crystal, space group, functional, V/N [Å³/atom]
ScIn₂GaN₄, "R3̄m, rhombohedral", LDA, 11